DFT results

With hybrid DFT (HSE06), we obtain for Ga on Zr's site next to N on O's site in monoclinic ZrO2 (P21/c) (charge +3, spin 1/2, on the O site with 3 Zr at a mean 2.09 Å, about C1 symmetry, nucleus: Zr with 6 O at 2.00 to 2.29 Å and 1 N at 2.79 Å, 2.79 Å from the atom with the most spin) (remark: the isotropic part lacks core polarization) a b(⁹¹Zr) (axial hf coupling, A∥ = a + 2b) of -2.12 MHz.
Calculations on Cr_i in a-SiN:H ([H] = 20 at.%) (charge state 0, averaged over cells) with HSE06 on r²SCAN geometries (remark: not checked against measurements; the glass is a bond-switching model; a lower path may be missing; the guest binds to a flaw of the glass in some cells) yield an activation barrier for moving 10 Å from the ground-state site of 2.70 eV.
Calculations on a Ga-for-Si substitution in 3C-SiC (F-43m, cubic) (3C polytype, charge 0, spin 1/2, about C3v symmetry, nucleus: Si with 4 C at 1.88 to 1.89 Å, 3.47 Å from the atom with the most spin, mean of 3 alike) with hybrid DFT (HSE06) (remark: the isotropic part lacks core polarization) yield an A_iso(²⁹Si) of 6.43 MHz and a b(²⁹Si) (A∥ = a + 2b) of -0.15 MHz.
With r²SCAN+rVV10, we obtain for a free-standing (001) film of 6 cation layers cut from polar orthorhombic (Pca21) HfO2 (polar axis c, 1×2 cell, with 2 × (OH⁻ added on the positive face and H⁺ added on the negative face), doped with 1 Mg for Hf and 1 O vacancy per 52 Å² cell, dopants in the outermost cation layer at the polarization's negative face) (remark: not checked against measurements) a layer-resolved mean bond-vector change on doping, cation layer 1 from the positive polar surface of 0.01 Å, a layer-resolved mean bond-vector change on doping, cation layer 2 from the positive polar surface of 0.01 Å, a layer-resolved mean bond-vector change on doping, cation layer 3 from the positive polar surface of 0.02 Å, a layer-resolved mean bond-vector change on doping, cation layer 4 from the positive polar surface of 0.06 Å, a layer-resolved mean bond-vector change on doping, cation layer 5 from the positive polar surface of 0.21 Å and a layer-resolved mean bond-vector change on doping, cation layer 6 from the positive polar surface of 0.53 Å.
Calculations on a substrate-free ZrO₂ film 6 cation layers thick, cut parallel to the (001) plane of the monoclinic P21/c crystal (bare 2×1 supercell of 54 Å² with 1 Be substituting for Zr and 1 O vacancy, dopants in cation layer 2 from the surface) with PBEsol on r²SCAN+rVV10 geometries (remark: not checked against measurements) yield a Be incorporation energy per Be (wurtzite BeO in, monoclinic ZrO₂ out) of 1.685 eV per Be and a change in vacuum-level discontinuity on dopant incorporation (surface near the dopants minus remote surface) of -0.05 eV.
With PBEsol ΔSCF on HSE06 geometries, we obtain for an O atom (bonded to 2 Al at 1.78 to 1.89 Å and 1 Ga at 1.90 Å; 1.4 Å into the amorphous Al2O3 from the interface) in a stack of amorphous Al2O3 on amorphous InGa3Zn2O8 (remark: atoms' shifts narrowly missed their lab check; one small model of the interface) an E_B − ⟨E_B⟩ for O 1s (average taken inside the amorphous Al₂O₃) of 0.39 eV, an initial-state contribution to the O 1s core-level shift relative to the mean line inside the amorphous Al₂O₃ of 0.81 eV and a screening contribution to the O 1s binding energy shift relative to the average in the amorphous Al₂O₃ interior of -0.42 eV.
With DFT (PBEsol), we obtain for a Ru interstitial in θ-Al₂O₃ (C2/m, monoclinic) (at the lowest point of the migration energy curve) (remark: not checked against measurements) a relaxation volume ΔV_rel of the +1 charge state, Fermi energy at the valence band edge of 14.9 Å3 and a V_rel (q = +1, E_F = CBM) of 22.1 Å3.
Calculations on the reaction (CH3)2NNH2* → N(CH3)2* + NH2* on Ru(0001) precovered with 1.9 (MeCp) per nm² (1.59 nm² surface supercell) with r²SCAN+rVV10//rev-vdW-DF2 (remark: the same calculation in rev-vdW-DF2 missed its lab check on clean surfaces' barriers; any barrier to entering the layer is left out) yield a transition-state energy referenced to the vapor-phase reactant of -1.09 eV.
Calculations on a defect pair of a Te-for-As substitution and an As vacancy in cubic GaAs (spin state with total moment 0 μB for defect charge +2 and 1 μB for defect charge +1) with HISS (remark: one charge is never the lowest (negative U); such barriers missed their lab check, and real ones can be far lower) yield a hole capture barrier E_b (classical, CCD, initial charge state q = +1) of 0.14 eV and an activation barrier for capture of a hole at charge +1, Marcus model of 0.08 eV.
Calculations on W on Hf's site next to interstitial H in HfZrO4 (Pc) (polar orthorhombic phase, Hf and Zr in alternate (001) planes, charge -1, spin 1, about C1 symmetry, nucleus: O with 1 W at 2.10 Å, 1 Hf at 2.14 Å and 1 Zr at 2.14 Å, 2.1 Å from the atom with the most spin) with r²SCAN on HSE06 geometries yield a ¹⁷O quadrupole coupling constant of -2.29 MHz and a Voronoi spin population of the atom of 0.066 electrons.
With DFT (r2SCAN), we obtain for interstitial H in amorphous In-Ga-Sn-Zn oxide (In:Ga:Sn:Zn = 2:1:1:2) (charge -1, with H bonded to Sn at 1.76 Å, Zn at 1.92 Å, and 2.33 Å from the nearest O) (remark: a learned potential made the glass; this method's wavenumbers just missed their lab check) a highest harmonic wavenumber of H of 1788 1/cm and a q_Bader(H) of -0.44 e.
With DFT (r2SCAN), we obtain for an unsupported 2.06-nm-thick nanosheet with (0001) faces, made of Pd₂Al₃ (P-3m1, trigonal) ([1-100] transport at 300 K, 20 atomic layers, two Al-terminated surfaces with an as-cut outer Al–Pd interlayer distance of 1.02 Å) (remark: not checked against measurements) a G_ball/W (ΔE_F = -0.2 eV) of 14.3 G₀/nm, a G_ball/W (ΔE_F = -0.1 eV) of 13.7 G₀/nm, a G_ball/W (ΔE_F = +0.1 eV) of 13.5 G₀/nm and a G_ball/W (ΔE_F = +0.2 eV) of 13.5 G₀/nm.
Calculations on an O atom (bonded to 1 In, 1 Ga and 1 Zn; 3.19 Å from the defect) at an O vacancy holding one H (charge -1; as H on metal; the missing O was bonded to 1 Ga and 3 Zn; nearest metals Zn at 1.5 Å, Ga at 1.7 Å, Zn at 2.0 Å, Zn at 2.3 Å and Ga at 3.5 Å) in amorphous In-Ga-Zn oxide (In:Ga:Zn = 1:3:6) with HSE06 on r²SCAN geometries (remark: such values missed their lab check; a learned potential made the glass; metals trap two of the electrons, and in HSE06 such forms are almost never as stable as charge +1) yield a ¹⁷O C_Q of 5.85 MHz.
With PBEsol on rescaled r²SCAN geometries, we obtain for one F atom captured by the Si monovacancy in MoSi₂ (I4/mmm, tetragonal) (F coordination: 1 Mo + 4 Si, incl. E_f of the Si vacancy, μ_F from F₂(g), μ_Si from elemental Si) (remark: not checked against measurements; vacancy energies converge slowly with the cell's size in this crystal) an E_sol (no ZPE) of 0.87 eV and a solution energy with zero-point vibrational energy (ZPVE) evaluated at the r2SCAN level of 0.89 eV.
With TASK on r²SCAN geometries, we obtain for Si3Ge (P-4m2) with B on 1.04% of the Si sites (3.8×10²⁰ cm⁻³) (ordered alloy, periodic array of neutral dopants, site beside 4 Si, at the undoped r2SCAN lattice, site symmetry -42m, no spin-orbit coupling) (remark: not checked against measurements; another form is close in energy, and other methods may prefer it) a shift of the valence band maximum on doping, referenced to the host atomic cores of 0.048 eV, a fraction of spectral weight preserved at the valence band edge of 99 %, a B character at the top of the valence band of 1.1 %, a ΔE_C on doping (host-core aligned) of 0.016 eV, a spectral weight retained by the conduction band edge of 100 % and an atom-projected weight of B at the conduction band edge E_C of 0.0 %.
With DFT (r2SCAN), we obtain for an O atom (bonded to 2 In and 1 Zn; 3.98 Å from the defect) at an O vacancy holding one H (charge +1; as H on metal; the missing O was bonded to 2 In and 2 Zn; nearest metals Zn at 2.0 Å, In at 2.1 Å, In at 2.4 Å, Zn at 2.5 Å and Zn at 3.5 Å) in a-InGaZnO (In:Ga:Zn = 2:1:3) (remark: such values missed their lab check; a learned potential made the glass) a ¹⁷O C_Q of 4.18 MHz and an EFG tensor asymmetry of 0.56.